* tetragonal LaC$_2$ (001) surface, thickness t = 6.5 Å: DFT (LDA) work function 4.3 eV
* Zr$_2$HfN$_3$ (110) surface (#139), thickness t = 4.5 Å: DFT-PBEsol work function 2.6 eV
* B1 GeC (001) surface, thickness t = 6.5 Å: DFT-PBEsol (remark: doubtful) work function 4.7 eV
* Fe$_2$SeS, two-dimensional crystal: DFT-PBE work function 4.5 eV
* epsilon-SnCu$_3$ (100) surface (#59), thickness t = 4.3 Å: DFT-PBEsol work function 4.6 eV
* AgCo (11-20) surface (#187), thickness t = 5.3 Å: DFT-PBEsol work function 4.4 eV
* WP (10-10) surface (#186), thickness t = 7.8 Å: DFT-PBEsol work function 4.7 eV
* L10 FePd (P4/mmm), (110) surface, 3.8 Å film: DFT-PBEsol work function 4.8 eV